DFT results

CH3N(CH2)CHCH(O)N(CH3)CH3 on the (0001) surface of cobalt by RPBE//rev-vdW-DF2 (remark: the same calculation in rev-vdW-DF2 missed its lab check) → E_form using CH4, NH3, H2O and H2 gases as references 9.73 eV
gaseous BMe2F, name: fluorodimethylborane by ωB97X-D3(BJ) → net atomic charge of boron in the Hirshfeld scheme 0.26 e, charge per CH3 ligand (Hirshfeld) -0.05 e, net atomic charge of fluorine in the Hirshfeld scheme -0.15 e
gaseous SbH2(SiH3)⁻, doublet, anion of: dihydrido(silyl)antimony by ωB97X-D3(BJ) (remark: the ion is at best metastable) → antimony–hydrogen distance (centre to ligand) 1.709 Å, Sb–Si distance 2.932 Å, θ(H–Sb–H) 92 deg, θ(H–Sb–Si) 92 deg
non-crystalline In–Ga–Zn oxide with [In]:[Ga]:[Zn] = 3:1:1, Zn atom (bonded to 4 O; 3.49 Å from the defect) at an O vacancy (charge +2; the missing O was bonded to 3 In; nearest metals In at 2.1 Å, In at 2.2 Å, In at 2.3 Å, In at 3.2 Å and In at 3.3 Å) by r2SCAN meta-GGA (remark: not checked against measurements; a learned potential made the glass; without the cell's charged background, about 0.2 eV higher per unit of positive charge; with the core hole its sign may differ) → initial-state chemical shift of the Zn 1s binding energy from its mean in the defect-free film 0.12 eV, Zn 1s binding energy shift in the initial-state approximation, relative to the same atom without the defect 0.07 eV
the gas-phase dissociation WMe5⁻ → WMe4 + CH3⁻ by ωB97M-V//ωB97X-D3(BJ) (remark: not checked against measurements) → ΔE of dissociation at 0 K 2.66 eV
InGaZnO4 in a low-density amorphous state at 4.75 g/cm³, O atom (bonded to 1 In, 2 Ga and 1 Zn; 3.30 Å from the defect) at an O vacancy holding two H (charge 0; as two H on metals; the missing O was bonded to 1 In and 3 Zn; nearest metals Zn at 1.9 Å, In at 2.0 Å, Zn at 2.1 Å, Zn at 2.9 Å and Zn at 3.1 Å) by r2SCAN meta-GGA (remark: not checked against measurements; a learned potential made the glass; with the core hole its sign may differ) → initial-state chemical shift of the O 1s binding energy from its mean in the defect-free film 0.60 eV, O 1s binding energy shift in the initial-state approximation, relative to the same atom without the defect 0.01 eV
nitrided SiO2 on Si0.75Ge0.25(110) strained to Si, N atom (bonded to 1 H at 1.01 Å and 2 Si at 1.69 to 1.71 Å; 0.3 Å into the amorphous SiO2 from the interface) in a stack by HSE06 hybrid DFT (remark: one small model of the interface) → ground-state N partial charge from intrinsic atomic orbitals -1.04 e
β-trisilicon tetranitride, Ir interstitial, charge -1, atom: N with 3 Si at 1.73 to 1.82 Å and 1 Ir at 2.15 Å, 2.2 Å from the defect by HSE06 ΔSCF on r2SCAN geometries (remark: such values missed their lab check) → N 1s core-level shift relative to the same site in the perfect crystal -0.24 eV, N 1s XPS chemical shift vs. the mean of all nitrogen sites in the defect-free crystal -0.14 eV
clean (110) facet of W, HfCl4 adsorbed on a full inhibitor layer of bis(dimethylamino)dimethylsilane (bound by SiMe2(NMe2)2 → SiC4H12N* + C2H6N*; 1.3 per nm²), 1.48 nm² supercell, gas pressure 10 Pa by transition-state theory on r2SCAN+rVV10 (remark: not checked against measurements; it binds more strongly between the inhibitors; rates may be too high at low temperature; with estimated vibrations) → log10 of the equilibrium site occupancy (fraction of sites) by the intact molecule at 250 °C, neglecting reactions -9.2
In-Ga-O in the amorphous phase (In:Ga at. ratio 1:1), O atom (bonded to 2 In and 1 Ga; to 3 In and 1 Ga without the defect; 2.44 Å from the defect) at an O vacancy (charge +2; the missing O was bonded to 4 In; nearest metals In at 2.1 Å, In at 2.2 Å, In at 2.5 Å, In at 2.7 Å and Ga at 3.7 Å) by HSE06 on r2SCAN geometries (remark: such values missed their lab check; a learned potential made the glass; the sign means little, as η is near 1) → ¹⁷O C_Q 4.73 MHz
the reaction CuI* → Cu* + I* on Al-terminated θ-CuAl2(001) by RPBE//rev-vdW-DF2 (remark: this method puts whole depositions too far uphill; the surface itself rearranges) → ΔE_rxn (species adsorbed separately) 0.34 eV
Ti(NH2)Br4* on N/Ti-terminated TiN(100) by RPBE//rev-vdW-DF2 (remark: the same calculation in rev-vdW-DF2 missed its lab check) → energy of formation from Ti(s), HBr(g), NH3(g) and H2(g) -6.68 eV
amorphous SiO2 with 4.1 OH per nm², reaction O-H* + Ir(acac)3 → O-Ir(acac)2* + Hacac (Ir(acac)3 = tris(acetylacetonato)iridium) at a full inhibitor layer of (dimethylamino)trimethylsilane (bound by SiMe3(NMe2) + H* → SiC3H9* + C2H7N; 2.8 per nm²), 1.45 nm² cell, gas at 10 Pa by transition-state theory on r2SCAN+rVV10 (remark: not checked against measurements; crowded by its periodic images; from a constrained structure, not a true saddle; one patch of a glass that a learned potential made; the final products' energy is unknown; the slab has a lower form; with estimated vibrations) → log₁₀ of the net reaction rate per surface site (s⁻¹) at 150 °C, side reactions ignored -50.8, log₁₀ of the net reaction rate per surface site (s⁻¹) at 250 °C, side reactions ignored -41.9, log₁₀ of the net reaction rate per surface site (s⁻¹) at 350 °C, side reactions ignored -35.9
reaction CH2NH* → CHNH* + H* on Si-terminated ZrSi2(021) (axes c < a < b) by r2SCAN+rVV10//rev-vdW-DF2 (remark: not checked against measurements) → ΔE_rxn (species adsorbed separately) -0.05 eV
Hf(OMe)4 adsorbed on bare θ-TaN(0001), ending in Ta, coverage 1.12 per nm², intact by rev-vdW-DF2 (remark: the same calculation in r2SCAN+rVV10 missed its lab check; partly dissociated, with a bond stretched by over 18%; counts from the monomer, though the vapour can be largely dimers; the surface is metastable, as it has a lower form) → adsorption energy E_ads (negative = exothermic) -3.36 eV
gallium(III) arsenide (F-43m), Si_Ga at the (111) CTB, rotation-type twin, total supercell charge +1 by r2SCAN (VASP) → net atomic charge of Si from Bader analysis, site nearest the fault plane 1.1 e, d_min(Si–As) at the site closest to the fault plane 2.396 Å, off-center displacement of Si at the site closest to the fault plane 0.00 Å, silicon Bader net charge away from the fault (bulk-like site) 1.1 e, shortest Si–As bond length far from the fault 2.395 Å, Si off-site displacement (far from the fault plane) 0.01 Å